Calculated properties

Task: estimate the PBEsol+DMFT result for Co3NiSe4S4 (C2/m).
Answer: largest long-lived d-shell local moment in the paramagnetic state 0.132 μ_B, largest unscreened (instantaneous) d-shell local moment 1.362 μ_B and effective mass enhancement 1.142

Q: What does PET-OMAD-S (machine-learned potential) give for TaTi5 (P-62m, hexagonal)?
A: The lowest q = 0 optical phonon frequency ν_opt (minus sign if imaginary) is 111.8 cm⁻¹.